First-principles data

| crystal | symmetry | method | remark | result |
|---|---|---|---|---|
| OsSi | No. 221 | PBEsol + non-self-consistent spin-orbit coupling on rescaled r²SCAN geometries | not checked against measurements | bulk ballistic conductance per unit area along [010] at 300 K 0.355 ×10¹⁵ S/m² |
| ScAl | Pm-3m | RPBE on rescaled r²SCAN geometries | not checked against measurements | bulk ballistic conductance per unit area along [1-21] at 300 K 0.384 ×10¹⁵ S/m² |
| HfN | No. 225 | r²SCAN | not checked against measurements | bulk ballistic conductance per unit area along [100] at 300 K 1.07 ×10¹⁵ S/m² |
| Ti | No. 194 | PBEsol on rescaled r²SCAN geometries | not checked against measurements | bulk ballistic conductance per unit area along [2-1-10] at 300 K 0.653 ×10¹⁵ S/m² |